Compound, System, Theory, Remark, Result
H2O2-induced oxidation in water of the Ga–As linkage in a Ga(OH)2(H2O)–AsH2 cluster representing GaAs, "6 further explicit waters, etchant at 1 mol/L, multistep oxidation", LC-ωPBE-D3(BJ)/SMD//B3LYP-D4, this method missed its lab check; includes the metal's uptake of water; the metal may hold too few waters, "free energy of the pre-reaction complex with respect to the isolated reactants at 25 °C -11.3 kJ mol⁻¹; Gibbs energy of the first transition state relative to the separated reactants (Ga-O forms, Ga-O breaks and 2 H transfers, 25 °C) 39.1 kJ/mol; G(intermediate) − G(separated reactants) at 25 °C (bond intact, new non-aqua ligand on the metal) -4.5 kJ mol⁻¹; TS2 free energy at 25 °C referenced to infinitely separated reactants (As-O bond making, Ga-As and O-O bond breaking, H transfer) 130.2 kJ mol⁻¹; Gibbs free energy of the product complex relative to the separated reactants at 25 °C -322.9 kJ mol⁻¹"
"H2O2-driven aqueous oxidation of the Si-C bond of the cluster Si(OH)2F-CH2SiH3, modelling SiC or SiCO", "3 further explicit waters, etchant at 1 mol/L, multistep oxidation", r2SCAN-D4/SMD//B3LYP-D4, this method missed its lab check, "free energy of the pre-reaction complex with respect to the isolated reactants at 25 °C 14.4 kJ mol⁻¹; ΔG of the adduct intermediate with respect to the separate reactants at 25 °C 53.6 kJ mol⁻¹; ΔG(TS2) relative to separated reactants at 25 °C, C–O forms, Si–C breaks, O–O breaks and H transfers 90.6 kJ mol⁻¹; Gibbs free energy of the product complex relative to the separated reactants at 25 °C -296.4 kJ mol⁻¹"